Computed values

amorphous InGaZnO4 quenched at 3 K/ps, O atom (bonded to 1 In, 1 Ga and 2 Zn; 3.31 Å from the defect) at an O vacancy (charge 0; the missing O was bonded to 1 In, 1 Ga and 1 Zn; nearest metals Ga at 1.5 Å, Zn at 1.8 Å, In at 1.8 Å, In at 3.4 Å and Zn at 3.4 Å)
functional: HSE06 on r2SCAN geometries
remark: such values missed their lab check; a learned potential made the glass
C_Q(¹⁷O): 2.84 MHz